formula  symmetry  system  theory  S at carrier concentration 1e+18 cm⁻³ and T = 300 K [μV/K]  S at carrier concentration 1e+19 cm⁻³ and T = 300 K [μV/K]  S at carrier concentration 1e+20 cm⁻³ and T = 300 K [μV/K]
CaMgZnF6  P-31c, No. 163  mobile electrons  HSE06 + spin-orbit coupling  -417  -224  -72